First-principles data

compound  system  functional  remark  surface-normal component of the infrared intensity per cell [km/mol]
hydroxylated (101) face of α-cristobalite SiO2 with 4.9 OH nm⁻² present as single silanols  band of the bend of CH bonded to two C and Ir (mixed with the C-C stretch of CH bonded to two C and Ir; scissor of CH2 bonded to two C; the highest in wavenumber of 8 such; one mode per cell) at the reacting site after the step O-H* + Ir(EtCp)(cod) → O-Ir(cod)* + EtCpH (cod = 1,5-cyclooctadiene), 1.6 nm² supercell  PBEsol  not checked against measurements; another conformer than in r2SCAN+rVV10; the product may have lower forms  0.0